Within rev-vdW-DF2, CH adsorbed on Ir(111) already carrying 9.7 O adatoms per square nanometre (slab area 1.03 × 10⁻¹⁴ cm² per cell) (remark: the layer rearranges into a higher form than its reference, and a lower one may exist; the search may have missed a lower arrangement of the layer) is found to have a net charge of the adsorbed species by Bader analysis of -0.21 e, a work function shift upon adsorption of -0.27 eV and a highest harmonic wavenumber of the adsorbate of 3039 1/cm.